Simulation summary

TiV7C8 (space group #225) was studied in r2SCAN, where its rigidity modulus equals 226 GPa and its Young's modulus of elasticity equals 546 GPa.
Within r2SCAN, ZrSiO (space group #129) is found to have a rigidity modulus of 122 GPa and a Young's modulus of elasticity of 300 GPa.